Simulation summary

crystal, symmetry, case, method, remark, result
Zr–O bond cleavage in Zr(OH)3-OZr(OH)3 (ZrO2 cluster model) by HO2⁻ in aqueous solution with the anion's O–O bond left intact, -, "3 further explicit waters, etchant at 1 mol/L, a path on which the metal first binds the new group", ωB97M-V/SMD//B3LYP-D4, "this method missed its lab check; the metal has fewer neighbors than in many solids, so may react far more easily than its film; the metal may hold too few waters; ωB97M-V's barriers on metals are below measured ones; forms with a further bridge, which can be much lower, were left out", gas-phase electronic energy term in the Gibbs free energy barrier ΔG‡ at 25 °C 27.4 kJ mol⁻¹; continuum solvation component of the Gibbs free energy barrier at 25 °C 15.6 kJ mol⁻¹; ΔZPE‡ at 25 °C -0.9 kJ mol⁻¹; thermal enthalpy contribution to ΔG‡ at 25 °C -3.4 kJ mol⁻¹
Co grown on Co(0001) by thermal ALD from cobaltocene and HCOOH, -, "doses: 10 Pa for 2 s then 100 Pa for 10 s, with 5 s purges", a mean-field microkinetic model on rev-vdW-DF2 (worse than guessing on published processes), "this model missed its lab check; may miss an oxide, with no Hubbard U; the model has no sink for the precursor's carbon, so any that stays limits growth; no sign that the precursor is stable; saturation is unsure, as dense layers rebuild the surface; rests on which adsorbates are assumed to crowd each other; the precursor may go on decomposing, so the real window may end far lower; the film may be impure", T_max of the ALD window (temperature scan from 50 to 400 °C) 400 °C
gas-phase protolysis Ir(acac)(CO)2 + (CH3)3CNH2 → Ir((CH3)3CNH)(CO)2 + Hacac, -, "Hacac: acetylacetone (enol), acac: acetylacetonate", ωB97X-D3(BJ), -, ΔS of reaction at 1 bar and 298 K 22.0 J/(mol K); reaction zero-point energy change ΔE_ZPE -2.6 kJ mol⁻¹
solid Zr(hmds)2(NMe2)Cl, -, "molecular crystal, space group P21/c, 8 formula units per primitive cell", r²SCAN-D4//rev-vdW-DF2, the same calculation in rev-vdW-DF2 missed its lab check on differences between like compounds, "electronic sublimation energy (no vibrational corrections) 114.8 kJ mol⁻¹; subl. enthalpy (298 K, ΔE_static − 2RT approximation) 109.9 kJ mol⁻¹; change in D4 dispersion energy on sublimation (static, gas minus crystal) 83.9 kJ mol⁻¹"
diamond-cubic Ge, Fd-3m, "F_i–Bi_Ge center, at the measured lattice, charge 0, atom: F with 4 Ge at 1.94 to 2.51 Å, part of the defect", r²SCAN ΔSCF, "such values missed their lab check, which had only other elements; one k-point can split like atoms by about 0.3 eV", F 1s core-level binding energy shift relative to interstitial F in charge state -1 1.33 eV; initial-state contribution to the F 1s core-level shift relative to interstitial F in charge state -1 1.19 eV; F 1s XPS shift due to final-state effects (referenced to interstitial fluorine in the -1 charge state) 0.14 eV
clean InAs(110) surface, -, "etch step ClF3(g) → ClF2 (on 1 As and 1 In) + F (on 1 In) (ClF3 breaking its Cl-F bond), 1.57 nm² cell", r²SCAN+rVV10, not checked against measurements; no saddle was found, activation energy Ea referenced to the path's starting point 0.00 eV
orthorhombic YF3, -, C_Y, r²SCAN, -, "nearest-neighbour C–F distance, charge state -3 1.31 Å; carbon displacement from the lattice site in the -3 charge state 2.05 Å; nearest-neighbour C–F distance, charge state -4 1.38 Å; carbon displacement from the lattice site in the -4 charge state 2.31 Å; nearest-neighbour C–F distance, charge state -5 1.63 Å; carbon displacement from the lattice site in the -5 charge state 3.81 Å"
I dissociation step SiI3N(C(CH3)(NCH(CH3)2))(CH(CH3)2)(ad) → SiI2N(C(CH3)(NCH(CH3)2))(CH(CH3)2)(ad) + I(ad) on the Co/Si-terminated CoSi2(110) slab, -, -, r²SCAN+rVV10//rev-vdW-DF2, "not checked against measurements; a lower, chelated state may have been missed", ΔE_rxn (species adsorbed separately) -2.32 eV
a-GaZnO (Ga:Zn = 2:1), -, "O atom (bonded to 2 Ga and 1 Zn; 3.15 Å from the defect) at an O vacancy holding one H (charge +1; as H on metal; the missing O was bonded to 2 Ga and 1 Zn; nearest metals Ga at 1.7 Å, Zn at 1.8 Å, Ga at 3.0 Å, Zn at 3.3 Å and Ga at 3.5 Å)", r²SCAN, such values missed their lab check; a learned potential made the glass, ¹⁷O C_Q 4.74 MHz; EFG tensor asymmetry 0.52
"Ta(CH3)3Cl2* → Ta(CH2)(CH3)2Cl2* + H* on Ta-precovered, Al-terminated Al3Ta(110) (17.9 Ta/nm²)", -, 1.4 nm² cell, harmonic transition-state theory on RPBE//rev-vdW-DF2, "may be too fast, as any rise to the separated fragments isn't counted", common logarithm of the reaction probability per molecule striking the surface from the gas at 300 °C 0.0
"InN:Si (P63mc, [Si] = 2.0×10²¹ cm⁻³, 6.25% of In sites)", -, "periodic array of neutral dopants, at the undoped r2SCAN lattice, no spin-orbit coupling", TASK on r²SCAN geometries, not checked against measurements, EF − E_CBM 1.965 eV
indium interstitial near the heterointerface of an amorphous HfO2 film on amorphous InGaZn4O7, -, "6.0 Å into the amorphous HfO2 from interface 1, bonded to 6 O at charge +3, bonded to 1 Hf + 3 O at charge +1", HSE, one site in one model; one charge is only metastable; not converged with the cell's size; this method missed its lab check, thermodynamic transition level ε(+3/+2) relative to the valence band maximum of amorphous InGaZn4O7 3.99 eV; E_CBM(a-InGaZn4O7) − ε(+3/+2) -1.52 eV; thermodynamic transition level ε(+3/+2) relative to the valence band maximum of amorphous HfO2 3.87 eV; E_CBM(a-HfO2) − ε(+3/+2) 1.69 eV; thermodynamic transition level ε(+2/+1) relative to the valence band maximum of amorphous InGaZn4O7 3.35 eV; E_CBM(a-InGaZn4O7) − ε(+2/+1) -0.87 eV
monoclinic ZrO2, P2_1/c, "Ga_Zr–Al_Zr center, charge -1, spin 1/2, about C1 symmetry, nucleus: Al with 6 O at 1.88 to 2.04 Å, part of the defect, 1.94 Å from the atom with the most spin", DD-PBE0 on HSE06 geometries, this charge is never the stable one; the isotropic part lacks core polarization, a_iso(²⁷Al) -23.1 MHz; ²⁷Al anisotropic hyperfine constant b (A∥ = a + 2b) 1.06 MHz
"F-modified a-HfO2 (O → 2 F, 10.0 per nm²), initially bare", -, "recoil ejection of HfF from the surface, kick along the outward normal to the group HfF as a whole with ligands that it shared with its neighbours, which has 5 Hf-O, 2 Hf-F and 1 F-Hf bonds to the surface and whose Hf lies 3.97 Å below the highest atom, 1.19 nm² cell at 0 K, one trajectory after a recoil of 21.07 eV", r²SCAN molecular dynamics, "may be off, as the trajectory didn't conserve energy well; a learned potential made the glass", ΔE_pot at 109.79 fs 10.32 eV; ΔE_pot at 130.51 fs 11.27 eV; ΔE_pot at 154.87 fs 12.70 eV; ΔE_pot at 191.81 fs 13.65 eV; ΔE_pot at 239.66 fs 13.96 eV; ΔE_pot at 298.92 fs 15.35 eV
AuAl2, Fm-3m, "Be_Au, rich limits set by the pure elements or spontaneous vacancies, ignoring other compounds", optB86b-vdW on r²SCAN geometries, not checked against measurements, "Be impurity formation energy in the Au-rich limit, referenced to bulk Be 1.65 eV; Be impurity formation energy in the Al-rich limit, referenced to bulk Be 0.33 eV"
the reaction Ti(CH3CH(CH3)O)4* → Ti(CH3CH(CH3)O)3* + CH3CH(CH3)O* on Si-terminated C54-TiSi2(111) precovered with 4.4 I per nm², -, 1.82 nm² cell, harmonic transition-state theory on optB88-vdW//rev-vdW-DF2, "the same calculation in rev-vdW-DF2 missed its lab check on clean surfaces' barriers; the surface itself rearranges; the layer rearranges into a higher form than its reference, and a lower one may exist; any barrier to entering the layer is left out; only an estimate, as no saddle converged; may be too fast, as any rise to the separated fragments isn't counted", "log10 γ (reaction probability per gas-phase collision with the surface, no blocking by the layer, 300 °C) -6.3"